Computed values

Within r²SCAN+rVV10//rev-vdW-DF2, the reaction SiHCH3* → CH3* + SiH* on Ni-terminated δ-Ni2Si(100) (axes b < a < c) (remark: not checked against measurements) is found to have a ΔEr (each adsorbed species calculated separately) of 0.42 eV.
Within CCSD(T)//PBE0-D3(BJ), the gas-phase reaction Ir(allyl)(CO)2 → Ir(CO)2 + allyl (remark: not checked against measurements; spin-orbit coupling is treated only roughly; the program warned about an electronic state) is found to have a BDE_298 of 342.1 kJ mol⁻¹.
The reaction [C6H5S]* + Ru(tmm)(CO)3 → [C6H5S]Ru(tmm)(CO)2* + CO (Ru(tmm)(CO)3 = tricarbonyl(trimethylenemethane)ruthenium) at a full inhibitor layer of benzenethiol (bound by PhSH → C6H5S* + ½ H2; 2.8 per nm²) on clean TiN (100) facet (1.78 nm² surface unit cell) was studied in r²SCAN+rVV10 (remark: a spectator ligand has slipped on or left its metal; an unconfirmed saddle), where its Bader charge on the reacting S atom in the transition state equals -0.36 e, its Bader charge on the reacting Ru atom in the transition state equals 0.94 e and its Bader charge on the reacting C atom in the transition state equals 0.99 e.
Within hybrid DFT (HSE06), t-phase HfO2 (P42/nmc) with 12.5% Bi (cation-site basis) and 3.12% compensating O vacancies (O-site basis) (relaxed lattice parameters and positions (zero stress), one Hf28Bi4O62 SQS, no configurational averaging) (remark: not checked against measurements; the tetragonal cell is distorted, and is tetragonal only on average) is found to have a theoretical band gap (counting any defect levels) of 4.6 eV.
Within HISS, In on Si's site near the interface of SiO2 on Si(001) (at a depth of 3.6 Å in the Si from interface 1) (remark: one site in one model; the same calculation in HSE06 missed its lab check) is found to have an E(0/-1) − EV, with EV of Si of 0.31 eV.
Within DFT (r2SCAN), the vacancy–H complex (V_Se–H_i) in cubic zinc selenide (charge +1, C2v symmetry, local vibrational mode: the 2nd highest of 3, a bend or wag of H across its bonds to Zn and Zn) is found to have a fractional contribution of the defect's hydrogen atom to the kinetic energy of the mode of 0.99 and an angular deviation from ⟨100⟩ of the motion of the hydrogen atom in the defect of 0 deg.
polar orthorhombic (Pca21) HfO2 with Dy on 18.8% of the cation sites and compensating vacancies on 4.69% of the O sites (stress-free, one quasi-random Hf26Dy6O61 cell, single domain, axis 1 the long one and 3 along the polarization as counted from fluorite) was studied in DFT (r2SCAN) (remark: not checked against measurements; the polar phase is strongly distorted), where its e33 equals -0.22 C/m², its e31 equals 0.06 C/m², its e32 equals -0.25 C/m², its e15 equals 0.21 C/m² and its e24 equals 0.64 C/m².
Within DFT (r2SCAN), SrAg5 [P6/mmm, #191] (remark: not checked against measurements) is found to have a Sharvin conductance per unit area through the (0001) plane of 0.768 ×10¹⁵ S/m², a Sharvin conductance per unit area through the (10-10) plane of 0.526 ×10¹⁵ S/m², a Sharvin conductance per unit area through the (11-20) plane of 0.540 ×10¹⁵ S/m², a Sharvin conductance per unit area through the (10-11) plane of 0.704 ×10¹⁵ S/m² and a mean ballistic G/A, averaged over all planes of 0.633 ×10¹⁵ S/m².
the aqueous scission of the zirconium–oxygen bond in Zr(OH)2F-OZr(OH)3 (a molecular model for ZrO2) by HF in the presence of H3O⁺ (extra explicit H2O: 3, etchant: 1 mol/L, preassociated, pathway: metal binds incoming ligand first) was studied in ωB97M-V/C-PCM//B3LYP-D4 (remark: this method missed its lab check; includes the metal's uptake of water; the metal may hold too few waters; forms with a further bridge, which can be much lower, were left out), where its ΔG(TS4) vs. separated reactants (Zr–O cleavage, 25 °C) equals -151.5 kJ mol⁻¹ and its free energy of the product complex with respect to the isolated reactants at 25 °C equals -185.3 kJ mol⁻¹.
Within DFT (r2SCAN), the Σ33 (554)[1-10] symmetric tilt grain boundary in bcc Ta is found to have a shortest Ta–Ta interatomic distance of 2.52 Å.
An H atom (neighbours Ga at 1.58 Å (which has 4 O); nearest O at 2.69 and 2.77 Å) at an O vacancy holding one H (charge +1; as H on metal; the missing O was bonded to 1 In and 2 Ga; nearest metals Ga at 1.9 Å, In at 2.5 Å, Ga at 2.9 Å, Ga at 2.9 Å and Ga at 3.3 Å) in amorphous In-Ga-Zn oxide (In:Ga:Zn = 1:4:1) was studied in HSE06 on r²SCAN geometries (remark: such values missed their lab check, which had only other elements; a learned potential made the glass), where its ²H quadrupole coupling constant C_Q equals 0.074 MHz and its asymmetry parameter η of the electric field gradient tensor equals 0.07.
one Li atom on free-standing monolayer 1H-WS2 with two neighbouring empty S columns (where it lands, in a periodic sheet of 77 atoms) was studied in HSE06+rVV10 on r²SCAN+rVV10 geometries, where its highest occupied molecular orbital (HOMO) energy with respect to the vacuum on the atom's side of the sheet equals -5.34 eV and its LUMO energy relative to the vacuum level on the atom's side equals -4.41 eV.
the gas-phase reaction BMe2(CF3) → BMe(CF3) + Me was studied in ωB97M(2)//PBE0-D3(BJ) (remark: not checked against measurements), where its BDE_298 equals 457.7 kJ mol⁻¹.
outward O diffusion at NiSi2(111) (Si-terminated) (2.0 at./nm² of O, subsurface-to-surface migration between the most stable sites, starting depth up to 2.58 Å) was studied in rev-vdW-DF2 + harmonic transition-state theory (remark: not checked against measurements), where its log₁₀ rate constant (s⁻¹) at 200 °C equals 3.3, its log₁₀ rate constant (s⁻¹) at 300 °C equals 5.0 and its log₁₀ rate constant (s⁻¹) at 400 °C equals 6.2.
Within DFT (r2SCAN), β-molybdenum monoboride [Cmcm, #63] (r²SCAN geometry, c < a < b setting) is found to have a ρ₀λ product along a (constant mean free path approximation) of 9.14 ×10⁻¹⁶ Ω m², a product of bulk resistivity and electron mean free path for current along b, with constant mean free path of 7.89 ×10⁻¹⁶ Ω m², a ρ₀λ product along c (constant mean free path approximation) of 5.66 ×10⁻¹⁶ Ω m² and a resistivity scaling figure of merit ρλ (constant-λ approximation, from orientation-averaged σ) of 7.27 ×10⁻¹⁶ Ω m².
Within RPBE//rev-vdW-DF2, SiF4_ad → SiF3_ad + F_ad on TiSi2(021) (C49 phase, Si termination, axes b > c > a) (remark: DFT didn't follow the whole path) is found to have a forward barrier Ea,fwd, referenced to the adsorbed reactant of 0.82 eV and an ETS relative to the gas-phase reactant of 0.89 eV.
Within DD-PBE0, interstitial hydrogen in amorphous InGaZnO4 quenched at 270 K/ps (remark: a learned potential made the glass; the activation energy is too high, to judge by measurements) is found to have a σ(Em) for long-range migration from the deepest site, over samples, q = +1 of 0.14 eV.
Within CCSD(T)//PBE0-D3(BJ), the gas-phase reaction TaCl4(NEt2) → TaCl4(NHEt) + C2H4 (remark: not checked against measurements) is found to have a reaction enthalpy at 298 K of 80.6 kJ mol⁻¹.
Within optB88-vdW//r²SCAN+rVV10, MoF6 adsorbed on a full inhibitor layer of 3-hexyne (bound by hexyne → C6H9* + ½ H2; 3.4 per nm²), less one molecule per cell, on clean (110) surface of tungsten (1.48 nm² surface unit cell) (remark: not checked against measurements) is found to have a molecular adsorption energy (negative if bound) of -2.95 eV.
gaseous [Ge(OEt)2]2 was studied in PBE0-D3(BJ), where its min. d(Ge-O) (central atom–ligand) equals 1.791 Å, its d_max(Ge-O), center to ligand equals 2.009 Å, its IAO partial charge of the central Ge atom equals 0.79 e, its net Bader charge on the Ge center equals 1.33 e and its through-space distance between the two central atoms equals 3.173 Å.
Within rev-vdW-DF2 on r²SCAN+rVV10 geometries, one Ir adatom on free-standing monolayer 1T-PtSe2 with one Pt vacancy (remark: not checked against measurements; a trap on the path costs more to leave; from below, a trap on the path costs more to leave; the highest hop lies on one face, not in the crossing; leaving the opening costs more) is found to have an Ea for penetration of the sheet from above, from the landing site of 0.06 eV and a bottom-to-top penetration barrier (Eb) from the as-landed adsorbed state of 1.56 eV.
Within r²SCAN with HSE06 band edges, a H-on-C substitution (H_C) in zinc-blende silicon carbide (growth conditions chosen to minimise the dopant's formation energy, chemical potentials of -0.71 eV (H) and -0.59 eV (C) referenced to the elements) (remark: not checked against measurements) is found to have a formation energy in the +2 charge state with the Fermi level at the valence band maximum of 2.00 eV, a formation energy in the +1 charge state with the Fermi level at the valence band maximum of 2.94 eV, a formation energy in the 0 charge state with the Fermi level at the valence band maximum of 5.03 eV, a formation energy in the -1 charge state with the Fermi level at the valence band maximum of 7.77 eV and a formation energy (EF = Eg/2) of 4.05 eV.
An O atom (neighbours Ga at 1.84 Å (which has 3 O), In at 2.10 Å (6 O), In at 2.11 Å (5 O); 3.34 Å from the defect) at an O vacancy (charge +1; the missing O was bonded to 2 In and 2 Ga; nearest metals Ga at 1.8 Å, In at 2.5 Å, Ga at 2.6 Å, In at 2.8 Å and Ga at 3.4 Å) in amorphous In-Ga-O with In:Ga = 2:1 was studied in HSE06 on r²SCAN geometries (remark: a learned potential made the glass; it may ionize in a larger cell; this form is never the stable one in HSE06), where its integrated s spin density within the atom's PAW sphere equals 0.006 electrons and its spin-up minus spin-down p occupancy of the atom's PAW sphere equals 0.025 electrons.
one He atom on free-standing monolayer h-BN with a four-atom hole (one N and its three neighbours) whose 6 rim atoms are replaced by O was studied in transition-state theory on rev-vdW-DF2 on r²SCAN+rVV10 geometries (remark: not checked against measurements; rough, by a factor of ten or more; no tunnelling), where its per-pore rate of crossing the membrane barrier as log₁₀(r/s⁻¹), from the free gas at 25 °C and 1 bar equals 4.7 and its per-pore rate of crossing the membrane barrier as log₁₀(r/s⁻¹), from the free gas at 400 °C and 1 bar equals 6.2.
TiI4 adsorbed on Al-terminated Al3Ti(110) was studied in rev-vdW-DF2, where its change in zero-point energy upon adsorption equals 0 eV, its adsorbate net charge from Bader charge analysis equals -1.38 e, its work function change upon adsorption at one adsorbate per 1.4 nm² equals 0.21 eV and its largest harmonic frequency of the adsorbed species equals 197 cm⁻¹.
Within PBE0-D3(BJ)//ωB97X-D3(BJ), the W⁺ + I + 2e⁻ channel of gas-phase WI electron ionization (remark: not checked against measurements; includes a large, rough spin-orbit shift) is found to have a minimum energy thermochemically required for the reaction at 0 K of 10.72 eV.
atomic hydrogen adsorbed on rhodium (211) with hydrogen preadsorbed at 15.0 atoms/nm² (1.07 nm² surface supercell) was studied in optB88-vdW//rev-vdW-DF2 (remark: the same calculation in rev-vdW-DF2 missed its lab check on clean surfaces), where its ΔEf (vs. H2(g)) equals -0.29 eV and its ΔE_ads relative to the clean surface (positive = weaker adsorption) equals 0.23 eV.
Within HSE06-D3//r²SCAN+rVV10, HCl adsorbed on amorphous SiO2 with 4.1 F per nm² (coverage 0.69 per nm², intact) (remark: not checked against measurements; one small patch, and a learned potential made the glass; the surface is metastable, as it has a lower form) is found to have an adsorbate binding energy Eb (more negative = stronger binding) of -0.31 eV.
the gas-phase ion-pair formation e⁻ + PMe2(NHtBu) → PMe(NHtBu)⁺ + CH3⁻ + e⁻ was studied in r²SCAN-D4//ωB97X-D3(BJ) (remark: not checked against measurements), where its minimum energy thermochemically required for the reaction at 0 K equals 9.01 eV.
the gas-phase oxidative addition MoBr4 + NH3 → MoH(NH2)Br4 was studied in ωB97X-D3(BJ), where its entropy of activation at 298 K with respect to the free reactants (singlet channel, 1 bar standard state) equals -153.1 J/(mol K) and its ΔZPE‡ (singlet, relative to separated reactants) equals 0.4 kJ mol⁻¹.
Within PBEsol ΔSCF on r²SCAN geometries, the C–N complex (C_O–N_O) in sapphire (alumina) (charge -1, atom: N with 3 Al at 1.83 to 1.91 Å and 1 C at 1.85 Å, part of the defect) (remark: such values missed their lab check) is found to have a N 1s core-level binding energy shift relative to substitutional N on the O site in charge state -1 of 1.25 eV.
Within HSE06 on r²SCAN geometries, an O atom (bonded to 2 Ga and 1 Zn; 3.56 Å from the defect) at interstitial H (charge -1; as H on metal; nearest metals Ga at 1.6 Å, Ga at 2.2 Å, Ga at 3.0 Å, Zn at 3.1 Å and Zn at 3.3 Å) in amorphous Ga-Zn-O with Ga:Zn = 1:1 (remark: such values missed their lab check; a learned potential made the glass; usually not the lowest form at this charge) is found to have a ¹⁷O NMR quadrupolar coupling parameter C_Q of 5.52 MHz.